Calculated properties

With DFT-HSE06, we obtain for wurtzite GaN with Cr on 4.17% of the cation sites (stress-free, one quasi-random Ga46Cr2N48 cell) (remark: not checked against measurements) a basal-plane static dielectric constant at fixed strain of 9.72 and a clamped static relative permittivity along the c axis of 10.48.
Calculations on ZnO (wurtzite), Cd content 25% of cation sites ((0001) film at 0% biaxial strain, one quasi-random Zn36Cd12O48 cell) with r2SCAN+rVV10 (remark: not checked against measurements) yield a basal-plane static dielectric constant at fixed strain of 9.69 and a clamped static relative permittivity along the c axis of 10.57.